First-principles data

According to r²SCAN, IrScGe in Pnma, #62 has a lowest mode Grüneisen parameter among Γ-point phonons above 50 cm⁻¹ of 1.30, a Grüneisen constant of the highest-wavenumber vibration at the Brillouin zone centre of 1.68, a pressure coefficient dν/dP of the highest optical mode at Γ of 3.04 cm⁻¹ per GPa, a frequency of the highest optical mode at q = 0 neglecting LO–TO splitting of 294 cm^-1, a Raman pressure coefficient ∂ω/∂p (highest-frequency Raman line) of 3.04 cm⁻¹ per GPa and a bulk modulus from hydrostatic compression of 163 GPa.

According to r²SCAN+rVV10, Ag2HgSnTeSe3 in Cm has a lowest mode Grüneisen parameter among Γ-point phonons above 50 cm⁻¹ of -1.00, a Grüneisen constant of the highest-wavenumber vibration at the Brillouin zone centre of 1.47, a Raman pressure coefficient ∂ω/∂p (highest-frequency Raman line) of 8.62 cm⁻¹ per GPa, a pressure coefficient dν/dP of the highest optical mode at Γ of 8.62 cm⁻¹ per GPa, a frequency of the highest optical mode at q = 0 neglecting LO–TO splitting of 229 cm^-1 and a bulk modulus from hydrostatic compression of 39 GPa.